First-principles data

At the DFT-HSE06 level, the ($\mathrm{As_{N}}$ + $\mathrm{B_{Ga}}$) complex in wurtzite gallium nitride (space group P6$_3$mc) (remark: As_N–B_Ga(+4) may not be converged) shows an E$_b$ (positive means attraction) for ($\mathrm{As_{N}}$-$\mathrm{B_{Ga}}$)$^{+4}$ from $\mathrm{As_{N}}^{+1}$ + $\mathrm{B_{Ga}}^{+1}$ + 2 h⁺ of 2.08 eV.

At the r2SCAN+rVV10 level, monoclinic TaSe$_3$ (tantalum triselenide) (space group P2$_1$/m) shows a single-layer strain on separation from the parent crystal of 0.0 %, a repeat distance per layer in the bulk of 9.21 angstrom and a closest interlayer contact distance of 3.81 angstrom.

According to r2SCAN+rVV10 with HSE06 band edges, Mg on Zn's site in MgZnSe2 (space group Pmn21) (in the growth that favours it most) has a formation energy for E$_F$ in the middle of the band gap of -0.02 eV.

According to DFT-r2SCAN, Ge on Si's site next to Ti on Si's site in β-Si3N4 (space group P63/m) (remark: Ge_Si–Ti_Si(-3) has rearranged away from the named sites; some electrons of Ge_Si–Ti_Si(-3) may be the host's own) has a (-1/-3) transition level above the valence band of 4.31 eV.

At the DFT-r2SCAN level, the (100) surface plane of tetragonal LaSF (lanthanum fluorosulfide) (space group P4/nmm) (a half-occupied layer of LaSF termination above LaSF) shows an outward displacement of the outermost F atoms relative to the slab centre of 1.10 angstrom, an outward displacement of the outermost La atoms relative to the slab centre of 0.04 angstrom and an outward displacement of the outermost S atoms relative to the slab centre of -0.09 angstrom.

At the DFT-r2SCAN level, trigonal Ga$_2$NiRh$_3$(0001) surface (space group P$\bar{3}$m1) (a half-occupied layer of Rh termination above Ga) shows a surface energy of 2.1 J/m^2.

At the r2SCAN with HSE06 band edges level, the $\mathrm{v_{O}}$ defect in low-temperature La$_2$O$_6$W (site 4a at 0.17 0.3 0.25, in the growth that favours it most) (remark: further charges may be stable) shows a formation energy at the VBM for charge state +2 of -6.00 eV, a formation energy at the VBM for charge state +1 of -2.09 eV and a formation energy at the VBM for charge state 0 of 1.96 eV.

According to r2SCAN with HSE06 band edges, the $\mathrm{C_{O}}$ defect in orthorhombic NaO$_8$Ta$_3$ (space group Ibam) (site 16k at 0.19 0.36 0.3) (remark: further charges may be stable) has a zero-phonon line for hole capture in charge state +2 of 2.60 eV, a lattice reorganization energy λ (h⁺ capture, initial q = +2) of 1.12 eV, a mean phonon energy of the q → q + 1 hole-capture transition with q = +2 of 77 meV, a lower limit on the Huang–Rhys factor for hole capture by a center of charge +2 of 14.5, a classical hole capture barrier from the configuration coordinate diagram (initial charge +2) of 0.50 eV and a luminescence band maximum for radiative capture of a hole by the defect with charge +2 of 1.49 eV.

According to DFT-r2SCAN, the (001) surface of RhIr5B4 (space group C2/m) (ending in half a plane of Ir over Ir and B) has a mean in-plane tensile surface stress of 3.0 N/m.

According to r2SCAN+rVV10 with HSE06 band edges, the $\mathrm{v_{Te}}$ defect in orthorhombic CaCuSe$_2$TeY (space group Cmcm) (remark: further charges may be stable) has a (+2/0) transition level above the valence band of 0.41 eV and a (+2/0) transition level below the conduction band of 1.05 eV.

According to r2SCAN+rVV10 with HSE06 band edges, the $\mathrm{Cl_{O}}$ defect in orthorhombic O$_7$STe$_2$ (space group Pmn2$_1$) (site 2a at 0 0.71 0.33, in the growth that favours it most) (remark: The perfect crystal gains by a distortion that a defect or a carrier set off in another calculation, so it is probably unstable at 0 K, and these numbers are for the undistorted form) has a formation energy at the VBM for charge state +1 of -0.90 eV, a formation energy at the VBM for charge state 0 of 2.55 eV and a formation energy at the VBM for charge state -1 of 4.66 eV.

According to DFT-r2SCAN, tetragonal CaRh$_2$Sn$_2$(100) surface (space group P4/nmm) (CaRh$_2$Sn$_2$ termination above CaRh$_2$Sn$_2$) has a mean in-plane tensile surface stress of 1.4 N/m.